Simulation summary

According to PBEsol, the (110) surface of CuSe2 (Pnnm) (7.9 Å film) (remark: doubtful: it includes the strain energy of another functional's geometry) has a specific surface energy of 0.60 J/m^2.
According to CHGNet 0.3.0 (machine-learned potential), a MnNbP(010) slab (Pnma, #62) (5.4 Å film) has a specific surface energy of 1.18 J/m^2.
At the PBE level, an ordered Sc0.5In0.5N(010) slab (Pmmn, #59) (6.9 Å film) shows a specific surface energy of 0.88 J/m^2.
According to r2SCAN+D3(BJ)-ATM, an Al6ThLu(11-20) slab (P-6m2, #187) (6.3 Å film) has a specific surface energy of 1.60 J/m^2.
At the r2SCAN level, the (11-20) surface of InScO3 (P3m1) (6.7 Å film) shows a specific surface energy of 1.52 J/m^2.
According to revPBE, the (110) surface of YPtZn (I4mm) (5.0 Å film) (remark: doubtful: it includes the strain energy of another functional's geometry) has a specific surface energy of 0.90 J/m^2.
According to PBE, the (010) surface of Rb2Cs2Se3S3 (Cm) (11.9 Å film) has a specific surface energy of 0.18 J/m^2.
At the PBE level, the (110) surface of L10 MnGa (P4/mmm) (3.8 Å film) shows a specific surface energy of 1.40 J/m^2.
According to PBE+D3(BJ), an ε-SnAg3(100) slab (4.9 Å film) (remark: doubtful: it includes the strain energy of another functional's geometry) has a specific surface energy of 1.05 J/m^2.
At the PET-OMat-S (machine-learned potential) level, a Mn2P(10-10) slab (P-62m, #189) (15.6 Å film) shows a specific surface energy of 1.96 J/m^2.
According to PET-OMat-S (machine-learned potential), the (010) surface of Sc3InAlN5 (Imm2) (6.8 Å film) has a specific surface energy of 0.96 J/m^2.
At the PW91 level, a MnFe2(0001) slab (P-3m1, #164) (6.0 Å film) (remark: not the ground state; doubtful: it includes the strain energy of another functional's geometry) shows a specific surface energy of 2.44 J/m^2.
At the RPBE level, an ordered Cd0.5Zn0.5Te(11-20) slab (R3m, #160) (6.6 Å film) (remark: doubtful: it includes the strain energy of another functional's geometry) shows a specific surface energy of 0.19 J/m^2.
At the PBE+D3(BJ) level, a Ge3C(11-20) slab (P-6m2, #187) (3.6 Å film) (remark: doubtful: it includes the strain energy of another functional's geometry) shows a specific surface energy of 0.43 J/m^2.
According to EAM (force field), a face-centered cubic Ru(001) slab (13.2 Å film) has a specific surface energy of 2.87 J/m^2.
According to PET-MAD-S 1.6 (machine-learned potential), the (11-20) surface of wurtzite CdS (P63mc) (8.3 Å film) has a specific surface energy of 0.41 J/m^2.
At the PBEsol level, the (11-20) surface of Pb2SSe (R-3m) (10.8 Å film) (remark: doubtful: it includes the strain energy of another functional's geometry) shows a specific surface energy of 0.53 J/m^2.
According to MACE-MPA-0 (machine-learned potential), a NbHfC2(110) slab (P4/mmm, #123) (6.9 Å film) has a specific surface energy of 1.86 J/m^2.
At the MACE-MPA-0 (machine-learned potential) level, the (110) surface of Pb2SeTe (Pmc21) (6.3 Å film) shows a specific surface energy of 0.09 J/m^2.
According to MACE-MPA-0 (machine-learned potential), an ordered Hf0.25Ti0.75(110) slab (P4/mmm, #123) (4.2 Å film) has a specific surface energy of 1.36 J/m^2.
According to PBE, a TaLuO4(010) slab (Pc, #7) (5.1 Å film) has a specific surface energy of 0.75 J/m^2.
According to LDA, a CrYO3(001) slab (Pnma, #62) (7.8 Å film) (remark: not the ground state; doubtful: it includes the strain energy of another functional's geometry) has a specific surface energy of 1.97 J/m^2.
According to SevenNet-0 (machine-learned potential), an ordered Ga0.5Al0.5P(100) slab (P-4m2, #115) (13.6 Å film) has a specific surface energy of 0.77 J/m^2.
At the CHGNet 0.3.0 (machine-learned potential) level, a PbSrTe2(11-20) slab (R-3m, #166) (7.1 Å film) shows a specific surface energy of 0.30 J/m^2.
At the revPBE level, an InBP2(11-20) slab (R3m, #160) (9.1 Å film) (remark: doubtful: it includes the strain energy of another functional's geometry) shows a specific surface energy of -0.14 J/m^2.
At the PBE+D3(BJ) level, a Hg2Cd2SeTe3(11-20) slab (R3m, #160) (9.3 Å film) (remark: doubtful: it includes the strain energy of another functional's geometry) shows a specific surface energy of 0.30 J/m^2.
At the SevenNet-l3i5 (machine-learned potential) level, an ordered CdS0.6Se0.4(11-20) slab (R3m, #160) (4.2 Å film) shows a specific surface energy of 0.25 J/m^2.
At the EAM (force field) level, a Cu3Pt(100) slab (P2/m, #10) (8.4 Å film) shows a specific surface energy of 2.30 J/m^2.
At the PBEsol level, the (110) surface of rock-salt AgCl (Fm-3m) (9.6 Å film) shows a specific surface energy of 0.39 J/m^2.
At the PBE+D3(BJ) level, a SnCdS2(110) slab (P4/mmm, #123) (8.4 Å film) shows a specific surface energy of 0.48 J/m^2.
According to PBE+D3(BJ), a CuLaSbO(100) slab (P4/nmm, #129) (8.2 Å film) (remark: doubtful: it includes the strain energy of another functional's geometry) has a specific surface energy of 0.91 J/m^2.
According to PBEsol, a GeSi2C2Sn(010) slab (Cm, #8) (6.9 Å film) has a specific surface energy of 1.34 J/m^2.